compound & space group & system & theory & remark & result \\
\hline
Ca2ScSbO6 & P21/c & (010) surface, 11.3 Å film & HISS+SOC & - & valence band maximum below the vacuum level 7.72 eV \\
Al₃GaAs₂Sb₂ & P3m1, no. 156 & (11-20) surface plane, 10.4 Å film & hybrid DFT (HSE06) & - & theoretical band gap Eg 1.63 eV \\
ZnAuSrSi₂ & I-4m2, no. 119 & (100) surface plane, 8.5 Å film & r2SCAN+SOC & doubtful: it includes the strain energy of another functional's geometry & specific surface energy 0.96 J m⁻² \\
SnLi₂GeS₄ & Cm, no. 8 & Ga_Sn, 1 in 4 & SevenNet-l3i5 (machine-learned potential) & - & substitution energy 0.37 eV \\
Ag₂K₂GeS₄ & Fddd, no. 70 & (001) surface plane, 10.4 Å film & DFT-PBEsol & - & valence band maximum below the vacuum level 4.92 eV \\
Co₂₁Mn₂B₆ & Fm-3m, no. 225 & Al_B, 1 in 6 & DFT (r2SCAN) & - & a 10.56 Å; ⟨dNN⟩ (dopant site, 8-fold coordination) 2.269 Å; per-atom volume change ΔV/V0 4.394 % \\
CaSnSe2 & P4/mmm & - & PET-MAD-S 1.6 (machine-learned potential) & - & volume per atom 26.8 Å³ per atom \\
AlFe₆Si₅ & Immm, no. 71 & (001) surface plane, 5.8 Å film & DFT-PBEsol & - & density of states within about 0.2 eV of the Fermi energy 0.974 states/eV per atom; near-EF spin polarization -23.70 %; maximum spin magnetic moment on a single atom 0.890 Bohr magnetons \\